(101) face of alpha-cristobalite SiO2 carrying 4.9 hydroxyls per square nanometre as single silanols, surface O atom (bonded to H and Si, and to Ir of the adsorbate; level with the adsorbate-free surface's top heavy atom) beside the adsorbed product of the step O-H* + Ir(EtCp)(cod) → O-Ir(cod)* + EtCpH (cod = 1,5-cyclooctadiene), surface coverage 0.61 nm⁻² by HSE06 ΔSCF on r2SCAN+rVV10 geometries (remark: its lab check passed, but had no case like this; the product may have lower forms) -> core-level O 1s binding energy (from the vacuum level of the adsorbate-free surface, calibrated to one measured line) 539.45 eV, core-level O 1s binding-energy shift (relative to the substrate's own line) 1.50 eV